According to r²SCAN, a neutral Te antisite on the Se site in Ge6S3SeTe2 (space group Pm, No. 6) (48-site supercell) has a calculated largest gap near EF of 0.552 eV and a calculated ε(lowest unoccupied) − ε(highest occupied) of 0.552 eV.
At the HSE06 level, TlSe-type In0.5Ga0.5Te shows a calculated largest gap near EF of 0.234 eV and a calculated ε(lowest unoccupied) − ε(highest occupied) of 0.234 eV.
According to HSE06, the neutral Cu interstitial in CsMnO6At (space group P312, No. 149) (27-site supercell) has a calculated largest gap near EF of 1.282 eV, a calculated ε(lowest unoccupied) − ε(highest occupied) of 0.000 eV, a net spin magnetic moment per cell of 8 μB and a maximum atom-resolved spin moment of 2.885 μB.
At the HSE06 level, a neutral S interstitial in Cd6Zn2SSe7 (space group P3m1) (48-atom cell) shows a calculated largest gap near EF of 1.436 eV and a calculated ε(lowest unoccupied) − ε(highest occupied) of 1.436 eV.